Calculated properties

HfIn2Ru8Sc5 (P2/m, #10) | N12 (remark: doubtful: the cell isn't fully relaxed) | mean density of states in a window of roughly ±0.4 eV centred on EF: 0.842 states/eV per atom
IrOSc3 (R-3c, #167) | r2SCAN | formation energy per atom: -1.8 eV/atom
Co2FeMnNi (Fmm2, #42), +2.4% isotropic strain within the (001) plane | vdW-DF2 | net spin moment: 1.4 μB per atom
Si5Sn7 (Pm, #6) | GFN1-xTB (tight binding) | volume per atom: 28 Å³ per atom
ordered YAs0.5Sb0.5 (P63/mmc, #194) | LDA | mean density of states in a window of roughly ±0.4 eV centred on EF: 0.234 states/eV per atom
MnO6Sr2W (P21/c, #14), +0.8% isotropic strain within the (100) plane | CHGNet 0.3.0 (machine-learned potential) (remark: not the ground state) | strain energy per atom: 0.800 meV/atom | mean in-plane stress (negative in compression): 1.194 GPa
ordered AlCl0.5Br2.5 (Pm, #6) | r2SCAN+D3(BJ) (remark: doubtful) | hole effective mass (harmonic mean over directions): 1.957 m_e
HgMnSSe (Cm, #8) | PBEsol | mean density of states in a window of roughly ±0.2 eV centred on EF: 0.056 states/eV per atom | spin polarization ratio near the Fermi energy: 28.04 % | largest single-site spin moment (m_max): 4.161 μB